First-principles data

SnHf2MoS8 (C2/m), neutral S vacancy (next to 2 Hf and 1 Sn), 24-atom cell by PBEsol => density of states within about 0.4 eV of the Fermi level 0.360 states/eV per atom
C2N2H5Cl (Cmc21), sheet, 3 layers by rVV10 => cleavage energy 0.42 J/m2
tetragonal Cd$_{2}$Hg$_{5}$Te$_{7}$ (I$\bar{4}$m2), Zn$_\text{Hg}$ defect (site 1 of 3), 1/10 substitution by r²SCAN => substitution energy -0.67 eV
hexagonal CaCo$_{5}$ (P6/mmm), Ta$_\text{Ca}$ defect, 1/6 substitution by PBEsol => density of states within about 0.4 eV of the Fermi level 1.330 states/eV per atom, spin polarisation near the Fermi level -68.69 %, net spin moment of the cell 44.16 μB, largest spin moment on one atom 1.658 μB